Simulation summary

Compound; Space group; Case; Method; Remark; Directionally averaged hole effective mass (harmonic mean) [m_e]
Y4Hf3Si3O18; Cm; on the lattice of Y4Hf3Ti3O18; DFT (r2SCAN); doubtful; 2.147